Simulation summary

According to HSE06-D3(BJ) on r2SCAN+rVV10 geometries, a bilayer of boron phosphide on MoSSe (Se-Mo-S from the bottom) midway between AbA Bc and AbA Ca stacking (site order bottom to top, uppercase = anion, coherently strained layers) (remark: not checked against measurements; sensitive to the layer spacing, which this method didn't relax) has an energy relative to AbA Bc stacking of 32.96 meV per unit cell.